- scission of the Si-O bond of Si(OH)$_{3}$-OSi(CH$_{3}$)$_{3}$ by water with the help of H$_{3}$PO$_{4}$ in aqueous medium, with Si(OH)$_{3}$-OSi(CH$_{3}$)$_{3}$ a cluster model of a silylated oxide or low-k film, 3 additional explicit water molecules, 1 M etchant, associative mechanism: ωB97M-V/SMD//B3LYP-D4 (remark: this method missed its lab check) electronic energy of the post-reaction complex with respect to the separated reactants -30.1 kJ/mol
- monoclinic zirconium oxide in P2$_{1}$/c, #14, ($\mathrm{La_{Zr}}$ + $\mathrm{Cl_{O}}$) complex, charge -1, spin 1/2, on the O site with 3 Zr at a mean 2.09 Å, about C1 symmetry, nucleus: Zr with 7 O at 2.06 to 2.30 Å, 3.09 Å from the atom with the most spin: DD-PBE0 on HSE06 geometries (remark: not checked against measurements) C$_{Q}$(⁹¹Zr) 12.3 MHz
- zircon-type hafnium orthosilicate, point defect $\mathrm{Zn_{Hf}}$, charge -1, spin 1/2, about Cs symmetry, nucleus: Hf with 8 O at 2.08 to 2.30 Å, 2.16 Å from the atom with the most spin: PBEsol on HSE06 geometries (remark: this charge is never the stable one) Voronoi atomic spin population ρ -0.007 electrons
- Si (elemental silicon), ($\mathrm{Cr_{i}}$ + $\mathrm{Al_{Si}}$) complex, overall spin moment 4 μB when the defect charge is +1, 5 μB when it is 0: DD-r2SCAN (remark: such values missed their lab check) emission bandwidth at 0 K for electron capture by a center of charge +1 0.09 eV